TaCo2NiSi5 (P3m1) was studied in TASK, where its average DOS within approximately ±0.2 eV of the Fermi level equals 0.179 states/eV per atom.

A S-on-N substitution (SN) in As4Ga7N3 (R3) (1 out of 6) was studied in HSE06, where its calculated largest spacing between adjacent energy levels near the Fermi level equals 0.977 eV and its calculated energy gap between occupied and unoccupied states equals 0.000 eV.

Ga2In2SSe3 (P3m1) was studied in SevenNet-0+D3(BJ) (machine-learned potential), where its E_form equals -0.55 eV atom⁻¹.

Within r²SCAN+rVV10, a neutral Se vacancy (site 3 of 5) in In7GaTe3Se5 (P3m1) (48-atom cell, from the pure elements) (remark: doubtful: it includes the strain energy of another functional's geometry) is found to have an energy of formation of 2.82 eV.

Within TM, a (110)-oriented film of AlNbRhRu (≈8 Å thick, Al → Cu substitution at the outermost Al sites) is found to have an average DOS within approximately ±0.2 eV of the Fermi level of 0.719 states/eV per atom.

The (010) surface of AgGe2As3 (Cc) (18.3 Å film) was studied in MACE-MPA-0 (machine-learned potential), where its surface energy per unit area equals 0.41 J/m2.

Within HSE06, the (11-20) surface of FeCo7 (P-6m2) (4.9 Å film) is found to have a spin polarisation of the electronic states near the Fermi level of 37.91 % and a highest spin magnetic moment among all atomic sites of 3.344 μB.

Within PBEsol, an In6MgNiSr2(10-10) slab (P-3m1) (6.0 Å thick) is found to have a workfunction of 3.47 eV.

Within HSE06, In substituting for Ag (11-fold site) in La2Ag3Cu2 (C2/m) (1 in 12) is found to have a ΔE_sub of -0.45 eV.

Within r²SCAN, Hg3Mg2SSe4 (Cm) is found to have a photon energy at which the absorption coefficient reaches 10 μm⁻¹ of 2.049 eV, an optical reflectivity at a wavelength of 589 nm of 24.27 %, a real refractive index (589 nm) of 2.845, an imaginary refractive index (589 nm) of 0.494, a real refractive index (193 nm) of 2.153 and an imaginary refractive index (193 nm) of 1.553.

Within r²SCAN, a neutral Ag vacancy (VAg) in AgAlCoTi (P4mm) (calculated in a cell of 32 atoms) is found to have an average DOS within approximately ±0.4 eV of the Fermi level of 0.624 states/eV per atom, a spin polarisation of the electronic states near the Fermi level of 38.66 %, a total magnetization of the cell of 8.187 μB and a highest spin magnetic moment among all atomic sites of 1.046 μB.

A neutral Rh antisite on the Mg site (RhMg) in GaMg2Rh (P6_3/mmc) (32-atom supercell, elemental reference states) was studied in r²SCAN, where its energy of formation equals -0.50 eV.

A Cd-on-Zn substitution (CdZn) (site 2 of 2) in GeP4SnZn2 (I-4) (1 out of 10) was studied in r²SCAN, where its cell length a equals 5.577 Å, its lattice constant c equals 11.05 Å, its mean dopant-site bond length (CN = 4) equals 2.542 Å and its relative change in volume per atom equals 1.204 %.

a face-centered cubic Ir(311) slab (13.9 Å thick) was studied in LDA, where its workfunction equals 5.61 eV. Measurements on Ir (Fm-3m) find a work function of 5.67 eV (one particular crystal face).

an ordered Rb0.5Li0.5Cl(100) slab (Cmcm) (8.2 Å thick) was studied in HSEsol, where its valence band maximum below the vacuum level equals 7.37 eV.

Within WC, a BeHgMgS3(11-20) slab (P3m1) (3.9 Å thick) is found to have a valence band maximum below the vacuum level of 5.93 eV.

Within r²SCAN, a GeNi5(010) slab (Cmmm) (20.7 Å thick) (remark: doubtful) is found to have a workfunction of 4.88 eV.

CoNi2Si10Ti2 (R-3m) was studied in r²SCAN, where its average DOS within approximately ±0.4 eV of the Fermi level equals 0.276 states/eV per atom.

Ag2Al4Cu3Ti (Cm) was studied in WC, where its average DOS within approximately ±0.4 eV of the Fermi level equals 0.508 states/eV per atom.

Br3FrMn (P6_3/mmc) was studied in PBEsol (remark: not the ground state; doubtful), where its directional harmonic mean hole mass ⟨1/mh*⟩⁻¹ equals 1.140 m₀.

a Sc2SeSi(010) slab (Cmcm) (10.4 Å thick) was studied in r²SCAN, where its average nearest-neighbor distance ⟨dNN⟩ equals 2.671 Å, its separation of the film's two opposite outermost atomic planes equals 8.245 Å and its shortest interatomic contact equals 2.501 Å.

a CLa6N2(001) slab (P-1) (8.3 Å thick) was studied in LDA, where its workfunction equals 2.82 eV.

Within HSE06, a Pb5S2SeTe2(010) slab (Imm2) (12.4 Å thick) is found to have a calculated minimum direct band gap of 1.637 eV.

a LaP5Y4(001) slab (Immm) (10.0 Å thick) was studied in PBEsol, where its workfunction equals 3.78 eV.